When an O vacancy (charge +1; the missing O was bonded to 1 In, 2 Ga and 1 Zn; nearest metals Ga at 1.7 Å, Zn at 2.0 Å, Ga at 2.3 Å, In at 2.4 Å and Ga at 3.5 Å) in amorphous In-Ga-Zn-O (In:Ga:Zn = 1:4:1) is calculated with LAK on r2SCAN geometries (remark: not checked against measurements; a learned potential made the glass; this form is never the stable one in HSE06), the overall ESR hyperfine broadening from In, Ga and H nuclei (standard deviation σ) is 71.0 mT, the standard deviation of the complete electron paramagnetic resonance line shape from hyperfine coupling to all indium, gallium and hydrogen nuclei but the single largest contributor is 3.9 mT and the effective fraction of the ~170-atom cell over which the spin is delocalised (participation ratio) is 0.039.
We ran PBEsol on Na2HgPb in Cmcm (r2SCAN-relaxed structure, c < b < a) and found that its resistivity–mean free path product for transport along a, constant-λ approximation is 134 ×10⁻¹⁶ Ω m², its ρ₀λ product along b (constant mean free path approximation) is 29.8 ×10⁻¹⁶ Ω m², its product of bulk resistivity and electron mean free path for current along c, with constant mean free path is 30.2 ×10⁻¹⁶ Ω m² and its ρ_0λ from the directionally averaged conductivity in the constant-mean-free-path approximation is 40.5 ×10⁻¹⁶ Ω m².
When the reaction Mo(C6H6)2 → C12H11Mo* + H* (by C-H scission) at a full inhibitor layer of acetic acid (bound by AcOH → C2H3O2* + ½ H2; 7.4 per nm²), less one molecule per cell, on clean tungsten (110) surface (1.48 nm² supercell) is calculated with r2SCAN+rVV10 (remark: not checked against measurements; a higher saddle may lie on the way; a lower path may exist; a spectator ligand has slipped on or left its metal), the energy barrier with respect to the adsorbed state is 4.40 eV.
When the gas-phase dissociative ionization e⁻ + Ta(NtBu)Br2 → Ta(NtBu)Br + Br⁺ + 2 e⁻ is calculated with PBE0-D3(BJ)//ωB97X-D3(BJ) (remark: not checked against measurements; a ground state's spin is unsure), the 0 K thermochemical threshold energy is 16.43 eV.
When Al(CH3CH(CH2)CH3)Cl/Al3Sc(111) (Al/Sc termination) is calculated with rev-vdW-DF2, the net atoms-in-molecules (AIM) charge of the adsorbate is -0.41 e, the change in work function due to adsorption of one adsorbate per 1.16 nm² is -0.15 eV and the harmonic ν_max of the adsorbate is 3004 1/cm.
We ran LAK ΔSCF on r2SCAN geometries on an O atom (bonded to 2 Hf at 1.91 to 2.03 Å with an angle of 126°; 4.3 Å into the amorphous HfO2 from the electrode's outer plane) in a stack of a-HfO2 between two TiN(001) contacts (remark: atoms' shifts narrowly missed their lab check; one small model of the interface; the stack has a lower, rebuilt form; the oxide's binding energies are probably too high) and found that its oxygen 1s photoelectron binding energy E_b below the Fermi level, calibrated to one experimental reference line is 530.82 eV.
We ran DD-RSH-CAM on a Pd interstitial defect (Pd_i) in ZrO2 in Pca21 (remark: a lower state may be missing; this method missed its lab check on levels) and found that its zero-phonon energy for electron capture at a centre of charge +2 is 3.40 eV, its reorganisation energy λ for electron capture by a centre of charge +2 is 1.42 eV, its average phonon energy for electron capture in charge state +2 is 76 meV, its lower limit on the Huang–Rhys factor for electron capture by a center of charge +2 is 18.6, its classical electron capture barrier for charge state +2 is 0.69 eV and its emission peak energy for radiative electron capture in charge state +2 is 1.98 eV.
When the aqueous cleavage of the Si-Si bond of Si(SiH3)3-SiH3 (a cluster model of silicon) by HF2⁻ (3 further explicit waters, etchant at 1 mol/L, associative path) is calculated with LC-ωPBE-D3(BJ)/SMD//B3LYP-D4 (remark: this method missed its lab check; the change with temperature is unreliable), the lg(k/s⁻¹) per bond from Eyring theory at 80 °C and c(etchant) = 1 mol/L is -10.9.
When monoclinic (P21/c) Hf0.5Zr0.5O2 with Ti on 6.25% of the cation sites (clamped to the polar phase's (001) plane at -3% biaxial strain, in its own lowest orientation, one quasi-random Hf15Zr15Ti2O64 cell) is calculated with HSE06 on r2SCAN+rVV10 geometries (remark: not checked against measurements), the ΔE vs. polar Pca21 film is -60.2 meV per formula unit.
We ran HSE06 on r2SCAN geometries on a Zn atom (neighbours O at 2.04, 2.07, 2.08 and 2.11 Å; H at 1.71 Å; nearest metal Zn at 2.66 Å; 1.71 Å from the defect) at interstitial H (charge -1; as H on metal; nearest metals Zn at 1.7 Å, In at 1.9 Å, Zn at 2.4 Å, In at 3.1 Å and Ga at 3.5 Å) in amorphous InGaZnO4 (remark: such values missed their lab check; a learned potential made the glass; usually not the lowest form at this charge) and found that its electric quadrupole interaction constant C_Q(⁶⁷Zn) is 15.3 MHz and its electric field gradient asymmetry parameter is 0.25.
We ran HSE06 on Ti substituting for Ga (Ti_Ga) in wurtzite GaN in P63mc (charge 0, spin 1/2, about Cs symmetry, nucleus: Ga with 4 N at 1.93 to 1.95 Å, 3.23 Å from the atom with the most spin, mean of 2 alike) (remark: the isotropic part lacks core polarization) and found that its A_iso(⁶⁹Ga) is 60.6 MHz and its anisotropic part (A∥ − a_iso)/2 of the ⁶⁹Ga hyperfine interaction is 2.30 MHz.
When the gas-phase protolysis RuCp2 + N2H4 → Ru(NH2NH)Cp + CpH is calculated with PW6B95-D3(BJ)//ωB97X-D3(BJ) (remark: the same calculation in ωB97M-V missed its lab check on activation energies; the saddle lies below the separated products; part of the path wasn't followed, so the barrier may be higher), the enthalpic barrier at 298 K from infinitely separated reactants along the singlet reaction path is 196.7 kJ mol⁻¹.
We ran HSE06 ΔSCF on r2SCAN+rVV10 geometries on an N atom (bonded to 2 C and Zr) of intact adsorbed Zr(NMe2)4 on pristine α-Al2O3(0001) (coverage = 0.73/nm2) (remark: not checked against measurements) and found that its N 1s CLS (reference: N coordinated to 2 C and 1 Zr in a free Zr(NMe2)4 molecule) is -0.07 eV.
When anatase TiO2 with 2 La for Ti and 1 O vacancy in 24 formula units (lowest arrangement found, stress-free, space group Pmm2) is calculated with DD-PBE0 on r2SCAN+rVV10 geometries (remark: not checked against measurements; the anatase cell is partly reconstructed; its symmetry isn't settled), the calculated band-gap energy is 3.24 eV.
When the gas-phase reaction Ga(allyl)Cl2 → GaCl2 + allyl is calculated with CCSD(T)//PBE0-D3(BJ) (remark: not checked against measurements; the program warned about an electronic state), the bond dissociation energy at 298 K (as an enthalpy) is 254.2 kJ mol⁻¹.
We ran r2SCAN molecular dynamics on one impact of a neutral 4 eV Xe atom on clean (111) surface of platinum (θ_i = 45° from the normal, impact parameters b_1 = 0.88 Å and b_2 = 1.29 Å (both top-layer Pt), T_s = 0 K, depth = 0 at the topmost host atom, negative above) (remark: one trajectory, not a mean) and found that its ΔPE at 401.2 fs is 0.72 eV.
We ran DD-RSH-CAM on interstitial Au in bixbyite In2O3 in Ia-3 (remark: a lower state may be missing; spin-orbit coupling matters here, and is left out; less sure for a partly filled d or f shell; a charge may not be stable; an unsure finite-size correction; the carriers may be the host's own; the host's gap may be too wide; this method missed its lab check) and found that its (5+/4+) defect level above the top of the valence band is 0.09 eV and its (5+/4+) defect level below the bottom of the conduction band is 3.59 eV.
We ran r2SCAN+rVV10//rev-vdW-DF2 on the loss of one H atom from adsorbed CH3CH2CH2 to the Ni/Si-terminated NiSi(111) surface, leaving CH3CH2CH* and H* (remark: the same calculation in rev-vdW-DF2 missed its lab check; the barrier may be too low, as DFT didn't follow the whole path) and found that its activation energy from the adsorbed reactant is 1.35 eV.
When the reaction Ru(EtCp)2 → Ru(EtCp)* + EtCp* (Ru(EtCp)2 = bis(ethylcyclopentadienyl)ruthenium) at a full inhibitor layer of 1-octanethiol (bound by OctSH → C8H17S* + ½ H2; 6.1 per nm²) on clean copper (111) surface (1.48 nm² periodic slab, gas held at 10 Pa) is calculated with transition-state theory on rev-vdW-DF2//r2SCAN+rVV10 (remark: not checked against measurements; from a constrained structure, not a true saddle; the final products' energy is unknown; the inhibitors move aside, over an unknown barrier; with estimated vibrations), the log10 of the net rate per site in s⁻¹ at 150 °C, ignoring competing reactions is -148.4, the log10 of the net rate per site in s⁻¹ at 250 °C, ignoring competing reactions is -120.2 and the log10 of the net rate per site in s⁻¹ at 350 °C, ignoring competing reactions is -101.0.
We ran PBEsol ΔSCF on r2SCAN+rVV10 geometries on a C atom (in C5H9O2; bonded to 3 H and C; one of 3 alike) of reacted tBuCOOH (split into C5H9O2 (on Hf) and H (on O)) on (-111)-oriented monoclinic HfO2 after surface hydroxylation (2.3 × 10¹⁴ terminal and 2.3 × 10¹⁴ bridging OH groups/cm²) (coverage = 0.76/nm2) (remark: not checked against measurements; other products may be lower) and found that its core-level C 1s binding-energy shift (relative to C bonded to 3 H and C in gaseous tBuCOOH) is -0.49 eV.
We ran ωB97M-V/SMD//B3LYP-D4 on the intermediate in the aqueous cleavage of the Si-H bond of Si(SiH3)F2-H (a cluster model of silicon) by OH⁻ (3 further explicit waters, etchant at 1 mol/L, associative path; at this point: adduct) and found that its Wiberg bond order between the central Si and the leaving H is 0.85, its IAO partial charge of the central Si is 1.32 e, its intrinsic atomic orbital (IAO) charge of the departing hydrogen is -0.23 e and its WBI(Si–O, new bond) is 0.67.
When hydroxylated rutile SnO2(110), with 4.7 terminal OH and 4.7 bridging OH per nm², after replacing 9.3 OH per nm² by F (1.29 nm² surface cell) is calculated with r2SCAN+rVV10 (remark: sensitive to the slab's thickness), the mean QTAIM (Bader) atomic charge of added F bonded to 1 Sn is -0.70 e and the mean F-Sn bond length for added F bonded to 1 Sn is 1.898 Å.
When the gas-phase ion-pair formation e⁻ + GeH3(vinyl) → GeH2(vinyl)⁺ + H⁻ + e⁻ is calculated with r2SCAN-D4//ωB97X-D3(BJ) (remark: not checked against measurements), the 0 K thermochemical threshold energy is 9.95 eV.
We ran ωB97M-V/SMD//B3LYP-D4 on the aqueous cleavage of the Si-Si bond of Si(OH)-Si under the dimer of a nine-atom cage cut from Si(100) and capped with H (a cluster model of silicon) by HF2⁻ (3 further explicit waters, etchant at 1 mol/L, associative path) (remark: this method missed its lab check) and found that its relative electronic energy of the product complex (separated reactants set to zero) is -133.6 kJ mol⁻¹.
When the short-circuited Pt/PbTiO3/Pt heterostructure (tetragonal P4mm film, all layers (001)-oriented) (21 cation planes thick, ending in PbO, fcc Pt strained to fit the film, abrupt single-domain model) is calculated with TASK on r2SCAN+rVV10 geometries (remark: the same calculation in r2SCAN+rVV10 missed its lab check; includes any change in the interface's bonding), the change in electron Schottky barrier height on polarization reversal (P away from minus toward the electrode) is 0.44 eV.
We ran ωB97X-D3(BJ) on gaseous LuO⁻ (singlet, anion of: lutetium monoxide) and found that its interatomic distance d(Lu-O) is 1.827 Å.
We ran RPBE//rev-vdW-DF2 on MoF4 adsorbed on Si-terminated tetragonal MoSi2(112) (remark: the same calculation in rev-vdW-DF2 missed its lab check on binding energies; some starts fell apart, so it may be short-lived) and found that its Gibbs adsorption energy within the harmonic approximation at 200 °C and 10 Pa is -0.44 eV, its Gibbs adsorption energy within the harmonic approximation at 300 °C and 10 Pa is -0.15 eV and its Gibbs adsorption energy within the harmonic approximation at 400 °C and 10 Pa is 0.14 eV.
When gaseous MoO2H2 (name: dihydridodioxomolybdenum) is calculated with ωB97M-V//ωB97X-D3(BJ), the energy change of the cation on relaxation from the neutral geometry (with rearrangement) is -3.58 eV and the ΔE_relax (anion, neutral geometry → anion geometry) is -0.52 eV.
When vacant O site near the junction of Al2O3 with the (001) surface of Si (in amorphous Al2O3, 6.7 Å from interface 1 (Al2O3 on the top Si(001) surface), site bonded to 3 Al) is calculated with TASK (remark: one site in one model; a metastable level in HSE06; includes a wider rearrangement of the stack; not converged with the cell's size; a lower structure may be missing; the same calculation in HSE06 missed its lab check), the +2/+1 CTL with respect to the VBM of Si is 0.40 eV.
When gaseous InCp (name: (cyclopentadienyl)indium) is calculated with CCSD(T)//ωB97X-D3(BJ) (remark: not checked against measurements), the vertical ionisation energy (VIE) is 8.48 eV and the adiabatic ionization energy is 7.88 eV.
When the reaction H* + H* → H2(g) (recombinative desorption; both atoms leave one Si atom) with both atoms from the first of two neighbouring top atoms that aren't dimerised (SiH-H and GeH-H) on H-covered Si(001)-2×1 (2.36 nm² cell) is calculated with ωB97M-V//r2SCAN+rVV10 with a CCSD(T) cluster correction (remark: r2SCAN+rVV10 missed its lab check on barriers), the forward reaction barrier, E_a,fwd is 2.12 eV and the reverse barrier from the adsorbed products is 0.03 eV.
We ran r2SCAN on r2SCAN+rVV10 geometries on a Cl atom (bonded to B, and to Mg of the surface; one of 3 alike) of intact adsorbed BCl3 on clean MgO(100) (coverage = 0.71/nm2) (remark: a bond of the surface opens) and found that its Bader atomic charge q(Cl) in the electronic ground state is -0.75 e, its q_Bader(Cl) with the core hole (hole charge included) is 0.00 e, its adsorbate's uptake of Bader electrons in response to core ionisation (overstates the charge transfer) is 0.14 and its highest minus lowest initial-state Cl 2p3/2 core-level shift (CLS) among like atoms is 0.11 eV.